DFT results

La2Tm3Ru2 [I4/mmm] by DFT-r2SCAN -> density 9.19 g/cc, energy relative to the most stable decomposition products 65 meV per atom, density of states at the Fermi level 0.81 per eV per atom
CsCl-type ScIr by DFT-r2SCAN -> density 11.88 g/cc, energy relative to the most stable decomposition products -122 meV per atom, cohesive energy 6.70 eV atom⁻¹, density of states at the Fermi level 0.19 per eV per atom